{"formula": "Hf4SSe6Te", "sg": "Pm, monoclinic", "xc": "SCAN", "remark": "doubtful: it includes the strain energy of another functional's geometry", "heat of formation [eV per atom]": -1.42}